With scalar-relativistic ωB97M-V, we obtain for an isolated neutral F–Co atom pair (for the lowest-energy unrestricted determinant found) (remark: unlike r2SCAN's) a net unpaired electron count at an internuclear distance of 0.2 Å of 0.00.
Calculations on an isolated neutral P–Au atom pair (for the lowest-energy unrestricted determinant found) with scalar-relativistic r2SCAN yield a net unpaired electron count at an internuclear distance of 0.6 Å of 0.00, a net unpaired electron count at an internuclear distance of 0.7 Å of 0.00, a net unpaired electron count at an internuclear distance of 0.8 Å of 0.00, a net unpaired electron count at an internuclear distance of 0.9 Å of 2, a net unpaired electron count at an internuclear distance of 1 Å of 2 and a net unpaired electron count at an internuclear distance of 1.1 Å of 2.